DFT results

nickeline (nickel monoarsenide), (11-20) face, slab thickness = 3.6 Å | r²SCAN (remark: doubtful: it includes the strain energy of another functional's geometry) | surface energy: 0.7 J/m²
HfSi3O8 (space group P2/m, no. 10), N incorporated on the O sublattice (site 2 of 4), doped with 12.5% nitrogen | HSE06 | computed gap between filled and empty levels: 1.000 eV | net spin moment of the cell: 1 μB | largest spin moment on one atom: 0.544 μB
Mg2CdZnS4(11-20) slab (space group P3m1, no. 156), slab thickness = 10.1 Å | RPBE | ionization potential: 5.9 eV
alpha-plumbous fluoride(010) slab (space group Pnma, no. 62), slab thickness = 7.8 Å | HSE06 | computed band gap: 5.7 eV [lab value: bulk PbF2 (cubic, Fm-3m): band gap 5.0 eV]